Crystal & Case & Theory & Remark & Change in adsorption energy from the clean surface (positive if weaker) [eV] \\
\hline
RuCl₄ on H-precovered Ru(0001) (11.8 H/nm²) & surface cell area 1.02 nm² & optB88-vdW//rev-vdW-DF2 & the same calculation in rev-vdW-DF2 missed its lab check on clean surfaces; it may split as it lands & 2.13 \\